crystal & symmetry & case & method & result \\
\hline
Ta₃Mo₅ & I4mm & (100) face, film thickness 9.0 Å & PBEsol & density of states N(E) averaged over approximately EF ± 0.2 eV 0.783 states/eV per atom \\
Hf₆Sb₂As & P6̄2m & (101̄0) face, film thickness 6.5 Å & r²SCAN & density of states N(E) averaged over approximately EF ± 0.2 eV 0.797 states/eV per atom \\
IrCo₄Pt & P3̄m1 & (101̄0) face, film thickness 11.3 Å & PBEsol & density of states N(E) averaged over approximately EF ± 0.2 eV 1.203 states/eV per atom; spin polarisation near the Fermi level -43.77 %; largest local magnetic moment (spin contribution) 1.976 μB \\
RhAl₈ & I4/mmm & - & OFR2 & density of states N(E) averaged over approximately EF ± 0.2 eV 0.477 states/eV per atom \\